Calculated properties

formula	space group	system	theory	remark	⁸⁹Y isotropic hyperfine coupling constant [MHz]	axial component b of the ⁸⁹Y hyperfine tensor (where A∥ = a + 2b) [MHz]
cubic yttrium oxide	Ia-3	H interstitial neighboring a H interstitial, charge +1, spin 1/2, about C1 symmetry, nucleus: Y with 6 O at 2.28 to 2.30 Å and 1 H at 2.44 Å, 2.44 Å from the atom with the most spin	DD-PBE0 on HSE06 geometries	this charge is never the stable one; the isotropic part lacks core polarization	9.01	-0.28
zirconium silicate	I4_1/amd	Y replacing Zr, charge +1, spin 1, about C1 symmetry, nucleus: Y with 8 O at 2.20 to 2.61 Å, part of the defect, 2.61 Å from the atom with the most spin	DD-PBE0 on HSE06 geometries	the isotropic part lacks core polarization	1.32	0.48
wurtzite AlN	P63mc	Ca on Al's site next to Y on Al's site, charge +1, spin 1, about Cs symmetry, nucleus: Y with 5 N at 2.13 to 2.96 Å, part of the defect, 4.67 Å from the atom with the most spin	DD-PBE0 on HSE06 geometries	the isotropic part lacks core polarization	0.11	-0.06
hexagonal lanthanum oxide	-	Zr replacing La neighboring Y replacing La, charge 0, spin 1/2, about Cs symmetry, nucleus: Y with 6 O at 2.25 to 2.41 Å, part of the defect, 3.95 Å from the atom with the most spin	PBEsol on HSE06 geometries	this charge is never the stable one; the isotropic part lacks core polarization	-6.76	-0.23
alpha-quartz germanium dioxide	P3_121	Y replacing Ge neighboring N replacing O, charge 0, spin 1, about C1 symmetry, nucleus: Y with 5 O at 2.04 to 2.84 Å and 1 N at 2.56 Å, part of the defect, 2.56 Å from the atom with the most spin	r²SCAN on HSE06 geometries	the isotropic part lacks core polarization	1.37	-0.18
monoclinic zirconia	-	Y replacing Zr neighboring Sc replacing Zr, charge -1, spin 1/2, about C1 symmetry, nucleus: Y with 7 O at 2.16 to 2.36 Å, part of the defect, 2.36 Å from the atom with the most spin	HSE	this charge is never the stable one; the isotropic part lacks core polarization	3.61	0.14